Crystal; Space group; Case; Method; Remark; Result
CoGdBC; Cc; -; PBEsol+DMFT; -; "maximum long-time d-shell magnetic moment in the paramagnetic phase 0.244 Bohr magnetons; largest instantaneous d-electron local moment 1.458 Bohr magnetons; m*/m_band 1.346"
Au2SnF8; P-1; 2D form, 2-layer; rVV10; doubtful; hole effective mass m_h* harmonically averaged over directions 5.625 m₀
Y2Sr2O5; C2/m; -; r2SCAN meta-GGA; -; volume 16.1 Å^3/atom
Sn2ZrHfSe8; P3m1; Sb dopant on a Se site (site 7 of 8), sublattice concentration 1/32; r2SCAN+D3(BJ); doubtful: the moment doesn't fit the electron count, so bands are partly filled on this k-mesh; "net spin magnetisation per cell 0.750 Bohr magnetons; maximum atom-resolved spin moment 0.237 Bohr magnetons"
Ga6Cu2AsP3Te4; Fmm2; -; r2SCAN meta-GGA; -; calculated band gap E_g 0.53 eV
ZrCu4S4; I-42m; -; DFT (PBEsol); -; bulk modulus 87 GPa
Fe4RuZr5; P4/mmm; -; HSE06 hybrid DFT; -; "density of states N(E) averaged over approximately E_F ± 0.2 eV 0.524 states/eV per atom; spin polarization ratio near the Fermi energy -23.36 %; maximum atom-resolved spin moment 2.433 Bohr magnetons"
Cu2ZnSnS4; I-42m; Mo substituting for Cu, 1 in 8; r2SCAN meta-GGA; -; "a 5.452 Å; length of lattice vector c 10.92 Å; mean dopant-site bond length (CN = 4) 2.310 Å; volume change per atom 2.386 %"